Calculated properties

Si substituting for Al at the coincidence interface of Al3Sc(111) with N-terminated TiN(111), solute coverage 1 atom per 0.87 nm², 1:4 coincidence cell, 0° rotation, TiN strained -3.4% and -3.4% by PBEsol (remark: the same calculation in r2SCAN missed its lab check; an idealized interface, with no sites tried inside the TiN; the conductor would break within itself first) → Rice-Wang change in work of separation per solute atom, solute on the Al3Sc fracture surface (negative if embrittling) -0.34 eV
polar orthorhombic (Pca21) Hf0.5Zr0.5O2 with Co on 3.12% of the cation sites and compensating vacancies on 1.56% of the O sites, cell relaxed to zero stress, single Zr16Hf15CoO63 SQS, all units switched together through Pbcm, oxygen penetrating the cation planes by r2SCAN+rVV10 → mean anion displacement between the two polarization states, relative to the cations 0.700 Å, effective charge per anion over the polarization reversal path -2.01 e
m-O2Zr, W_{i} by HSE06 (remark: a lower state may be missing; spin-orbit coupling matters here, and is left out; less sure for a partly filled d or f shell; a charge may not be stable; the host's gap may be too narrow; this method missed its lab check) → trap level Et − Ev (5+/4+) 2.19 eV, trap depth Ec − Et (5+/4+) 3.08 eV, trap level Et − Ev (4+/3+) 2.37 eV, trap depth Ec − Et (4+/3+) 2.90 eV
reaction PtF6(gas) + 5/4 Si2H6(gas) ⟶ PtSi(solid) + 3/2 SiF4(gas) + 15/4 H2(gas) by ωB97M-V with measured sublimation enthalpies and rev-vdW-DF2's formation energy of the solid (remark: this method missed its lab check) → ΔH(298 K) of reaction -21.03 eV
Ge-O bond breaking by H2O in the water-solvated Ge(OH)2F-OGe(OH)3 cluster model of GeO2, associative route in pure H₂O, 3 explicit waters in addition to the reactants by ωB97M-V/SMD//B3LYP-D4 (remark: this method missed its lab check) → electronic energy change on forming the reactant complex from the isolated reactants -61.5 kJ/mol, relative electronic energy of TS1 (Ge–O bond forming, separated reactants = 0) -52.5 kJ/mol, electronic energy of formation of the first intermediate (adduct) from the isolated reactants -71.1 kJ/mol, ΔE_elec of the H-transfer transition state TS2 vs. separated reactants -62.0 kJ/mol, relative electronic energy of the second intermediate (adduct, separated reactants set to zero) -62.1 kJ/mol, ΔEel of the H-transfer transition state TS3 vs. separated reactants -47.3 kJ/mol
a-Ta2O5 with a surface OH coverage of 4.7 per nm², MoO2Cl2 adsorbed on a full inhibitor layer of butanethiol (bound by BuSH + OH* → C4H9S* + H2O; 3.1 per nm²), less one molecule per cell,, in-plane cell area 1.27 nm² by optB88-vdW//r2SCAN+rVV10 (remark: not checked against measurements; one patch of a glass that a learned potential made; the slab has a lower form) → energy of molecular adsorption, with negative values meaning bound -0.99 eV
bare Ir(111) slab, N atom (bonded to 2 C and Zr, and to Ir of the surface; one of 3 alike) of intact adsorbed ZrCp(NMe2)3, surface concentration Γ = 0.98 nm⁻² by PBEsol ΔSCF on r2SCAN+rVV10 geometries (remark: its lab check passed, but had no case like this; at best metastable, as a reacted form is lower) → N 1s BE (vs. EF, one-point calibration to experiment) 398.98 eV
ZnEt2 adsorbed on Si0.5Ge0.5(100)-(2×1), with one H on each dimer atom, 0.82 intact molecules per nm² by RPA@PBEsol//r2SCAN+rVV10 (remark: not checked against measurements; one random arrangement of the alloy; at best metastable, as a reacted form is lower in r2SCAN+rVV10) → adsorption energy (negative if bound) -0.38 eV
transition state for F diffusion into Si-terminated CoSi2(111), the most weakly bound atom of an adsorbed layer of 10.1 F atoms/nm² (5 per cell), with the others left on the surface, between its most stable site up to 2.58 Å deep and that 2.58 to 5.16 Å deep by rev-vdW-DF2 → magnitude of the largest host-atom displacement from all F in the simulation cell 1.25 Å, host deformation energy E_def (per cell, all F atoms combined) 3.87 eV
lone Rh adatom on stepped Cu(111) at the B step (triangular microfacet) by RPBE (remark: the same calculation in r2SCAN+rVV10 missed its lab check on metal adatoms; the adatom is metastable, as it's lower once it enters or rearranges the surface) → Ead at the lower side of the step edge (isolated-atom reference, negative = stable) -3.937 eV
H2Se on NH-terminated TiN(111), with 1 ML NH in the next-layer N sites, 1.08 intact molecules per nm² by vdW-DF2 (remark: not checked against measurements; an idealized termination) → adsorption energy (negative if bound) -0.22 eV
reduced-density amorphous InGaZnO4 (ρ = 5.24 g cm⁻³), O atom (bonded to 1 In, 1 Ga and 2 Zn; 2.99 Å from the defect) at an O vacancy (charge +2; the missing O was bonded to 1 In, 1 Ga and 2 Zn; nearest metals In at 2.3 Å, Zn at 2.4 Å, Zn at 2.5 Å, Ga at 2.8 Å and Zn at 3.4 Å) by LAK on r2SCAN geometries (remark: such values missed their lab check; a learned potential made the glass) → ¹⁷O quadrupole coupling C_Q (eQV_zz/h) 3.85 MHz
HN(CH3)2* → N(CH3)2* + H* on Mo(321) by rev-vdW-DF2 (remark: not checked against measurements) → surface reaction energy ΔE, each adsorbate in its own cell -1.21 eV
clean Si(001)-2×1, with its top layer of Ge, reaction Sb (adatom) + Ge (top layer) → Sb (top layer) + Ge (adatom) (incorporation of an adatom), 2.36 nm² cell by r2SCAN+rVV10 (remark: not checked against measurements) → incorporation energy E_inc, negative for favourable incorporation -0.32 eV
tetragonal perovskite BaO3Ti, Ge_{Ba}, using elemental reference phases for the atomic chemical potentials by rev-vdW-DF2 with HSE06 band edges (remark: the perfect host is probably unstable at 0 K; not checked against measurements) → formation energy with the Fermi level at midgap 4.83 eV, equilibrium charge state for a mid-gap Fermi level 0.00 e
bare Ge(100), with buckled dimers (p(2×2)), etch step CHF3(g) → CHF2 (on 1 Ge) + F (on 1 Ge) (CHF3 breaking its C-F bond), 1.28 nm² cell by HSE06-D3(BJ)//r2SCAN+rVV10 (remark: not checked against measurements) → energy barrier from the adsorbed state 1.27 eV, transition state energy with respect to the separated reactants 1.05 eV, Ea,rev 2.18 eV, overall barrier height, max(Ej − Ei) for state j after state i 1.27 eV
Ru(0001) (clean surface), reaction Si(nBu)(OH)3 → Si(nBu)(OH)2* + OH* (Si(nBu)(OH)3 = butyltrihydroxysilane), in-plane cell area 1.01 nm² by r2SCAN+rVV10 → Bader atomic charge of the Si atom taking part in the reaction, at the transition state 2.43 e, Bader atomic charge of the O atom taking part in the reaction, at the transition state -1.19 e
rock salt Al0.67Sc0.33N with Ga on 50% of the cation sites, stress-free, one quasi-random Ga24Sc16Al8N48 cell by LDA → lattice parameter a 4.253 Å
aqueous-phase attack of the HF2⁻ ion that cleaves the Si–N bond of Si(NH2)2F-NHSiH3 (a cluster representing silicon nitride), associative pathway, 2 additional explicit waters, etchant concentration 1 mol/L by ωB97M-V/C-PCM//B3LYP-D4 (remark: this method missed its lab check; probably overstates the barrier, as another protonated group would leave first; ωB97M-V's Si-N barriers are far below those from measured etch rates) → activation free energy at 25 °C (largest rise from the reactants or any earlier minimum) 60.6 kJ/mol, log10 of the Eyring rate constant per bond (s⁻¹) at 25 °C and 1 M etchant 2.2
ordered Ge0.25Si0.75 (P-4m2), Te_{Ge}, atomically ordered alloy by r²SCAN → unpaired electron count at charge +2 0.0, unpaired electron count at charge +1 1, unpaired electron count at charge 0 0.0, m_loc(Te), q = +1, PAW-sphere projection 0.02 μB
a-In–Ga–Zn–O with cation ratio In:Ga:Zn = 1:1:2, O atom (of those within 4 Å) whose 1s level changes most at an O vacancy (charge 0) by LAK ΔSCF on r2SCAN geometries (remark: not checked against measurements; a learned potential made the glass; some sites may ionize in a larger cell; some sites aren't minima in HSE06; some sites include a lasting rearrangement of the glass) → mean O 1s core-level binding-energy shift over 21 sites (relative to the O mean in the defect-free film) -0.19 eV, O 1s core-level shift (CLS) from the mean O 1s BE of the defect-free film, minimum across 21 sites -1.17 eV, highest O 1s core-level shift among 21 sites, relative to the mean O 1s binding energy of the defect-free film 0.78 eV, 1σ scatter in ΔEB(O 1s) over 21 sites 0.47 eV, ΔEB(O 1s) relative to the O average in the defect-free film (mean of the 4 sites coordinated to 1 In, 1 Ga and 2 Zn) -0.11 eV, O 1s XPS binding energy shift from the oxygen average of the defect-free film, mean of the 3 sites coordinated to 1 In and 3 Zn -0.16 eV
Li2IrGa (F-43m), r2SCAN structure by r2SCAN + Boltzmann transport with a constant relaxation time (remark: this method missed its lab check on Hall coefficients for a constant mean free path; the mean Hall coefficient's sign depends on the scattering that is assumed) → ordinary RH at 295 K (low-field limit, negative if electron-like) 0.242 ×10⁻¹⁰ m³/C
a-In–Ga–Zn–O with cation ratio In:Ga:Zn = 1:2:1, O atom (bonded to 1 In and 2 Ga; 2.95 Å from the defect) at an O vacancy (charge 0; the missing O was bonded to 1 In, 1 Ga and 1 Zn; nearest metals Ga at 1.6 Å, Zn at 1.8 Å, In at 2.0 Å, Zn at 3.4 Å and Ga at 3.5 Å) by r²SCAN (remark: not checked against measurements; a learned potential made the glass; with the core hole its sign may differ) → O 1s XPS binding energy shift (initial-state approximation) referenced to the mean of all O sites in the defect-free film -0.11 eV, initial-state O 1s core-level binding energy shift relative to the same atom in the defect-free structure -0.04 eV
bare Mo(110) versus methylated amorphous SiO2 (a model of SiOCH), with 2.8 Si-CH3 and 1.4 OH per nm², initial uptake of bis(ethylcyclopentadienyl)ruthenium after the inhibitor butylphosphonic acid (100 Pa; a layer with a one-molecule gap in each cell wherever it stays, which leaves SiOCH with none), precursor at 10 Pa by transition-state theory on rev-vdW-DF2//r2SCAN+rVV10 (no better than guessing on published processes) (remark: this method missed its lab check on sticking probabilities; first steps on ideal surfaces, not a film's selectivity; one patch of a glass that a learned potential made; the limits are for a further step that takes 1 s or no time; the slab may have a lower form; this approach missed its lab check on selectivity; uptake on Mo(110) may be too low; uptake on SiOCH may be too high) → lower limit of the common logarithm of the Mo(110)-to-SiOCH uptake-rate ratio at 150 °C -31.5, upper bound of log_10(r_Mo(110)/r_SiOCH), r = uptake rate, at 150 °C -28.5
ordered Ga0.125Al0.875N (Cm), Si_{N}, ordered alloy structure, 2a position with a local environment of 3 Al and 1 Ga, site–neighbour distances averaging 1.91 Å by DD-RSH-CAM (remark: this method missed its lab check) → trap level Et − Ev (2+/+) 1.96 eV, trap depth Ec − Et (2+/+) 4.02 eV, trap level Et − Ev (+/0) 2.52 eV, trap depth Ec − Et (+/0) 3.47 eV, trap level Et − Ev (0/-) 3.30 eV, trap depth Ec − Et (0/-) 2.68 eV
GaAs (F-43m) with Sn on 1.56% of the Ga sites (3.4×10²⁰ cm⁻³), periodic array of neutral dopants, at the undoped r2SCAN lattice, no spin-orbit coupling by r²SCAN (remark: not checked against measurements) → electron Fermi energy (EF − Ec) from the unperturbed host band structure at the same carrier concentration 0.624 eV, DOS(EF) of the pristine host under equivalent rigid-band electron doping 2.4e+21 per eV per cm³
Mn–Ag pair (neutral atoms, isolated), lowest electronic state found, classical scattering, repulsive part of the potential, vs. center-of-mass energy by scalar-relativistic r2SCAN (remark: not checked against measurements) → momentum transfer cross-section σmt at a collision energy of 100 eV 4.10 Å², momentum transfer cross-section σmt at a collision energy of 300 eV 2.51 Å², momentum transfer cross-section σmt at a collision energy of 1000 eV 1.39 Å², momentum transfer cross-section σmt at a collision energy of 3000 eV 0.744 Å²
amorphous Si3N4 with 4.3 NH2 and 4.3 NH per nm², reaction N-H* + Ru(tmm)(CO)3 → N-Ru(CO)3(tmm·H)* (Ru(tmm)(CO)3 = tricarbonyl(trimethylenemethane)ruthenium) at a full inhibitor layer of benzenethiol (bound by PhSH + NH2* → C6H5S* + NH3; 3.4 per nm²), 1.16 nm² cell by optB88-vdW//r2SCAN+rVV10 (remark: not checked against measurements; from a constrained structure, not a true saddle; its edge-sharing tetrahedra may be unusually reactive; one patch of a glass that a learned potential made; the slab has a lower form) → ETS relative to the separated reactants 3.26 eV, reaction barrier from the adsorbed state 3.90 eV, shift of the transition-state energy by the inhibitor, inhibited less uninhibited surface, each at its best site 3.13 eV
dissociative attachment of a free electron to SiCl3(OCH2CF3) (gas phase, products SiCl2(OCH2CF3)⁻ and Cl) by PBE0-D3(BJ)//ωB97X-D3(BJ) (remark: not checked against measurements) → thermodynamic threshold (T = 0 K) 1.83 eV
L10 PdZn, orientation-averaged, single crystal, diffuse surface scattering (p = 0) by r2SCAN + a Boltzmann size-effect model (remark: not checked against measurements; its bulk resistivity comes from a calculation that missed its lab check) → ρ(295 K) of a square wire, w = h = 5 nm 28.7 micro-ohm cm, ρ(295 K) of a square wire, w = h = 10 nm 16.5 micro-ohm cm, ρ(295 K) of a square wire, w = h = 20 nm 10.2 micro-ohm cm, ρ(295 K) of a square wire, w = h = 50 nm 6.45 micro-ohm cm
the gas-phase dissociative electron attachment e⁻ + SiMe2(vinyl) → SiMe2 + C2H3⁻ by ωB97M-V//ωB97X-D3(BJ) (remark: not checked against measurements) → thermodynamic threshold (T = 0 K) 2.29 eV
B20 GaPt, r2SCAN-optimized geometry by r2SCAN + spin-orbit coupling → average carrier speed at the Fermi level 5.15 ×10⁵ m/s